DFT results

PET-OMat-S (machine-learned potential) gives Na2Rb2S3SeZr (space group P1, No. 1) (remark: without LO-TO splitting) a highest zone-center phonon of 368 cm-1.